Computed values

With r²SCAN, we obtain for interfacial arsenic impurity on silicon lattice sites, TiSi(111) on Si(001) (2D concentration of 0.56×10¹⁴ atoms per cm²) (remark: an idealized interface; this method failed its lab check) an interface segregation energy E_seg with respect to bulk Si of -0.86 eV, a bulk-to-interface segregation energy ΔE_seg (TiSi bulk reference) of -0.63 eV and an n-type SBH modulation by the interfacial dopant, relative to the undoped contact of 0.00 eV.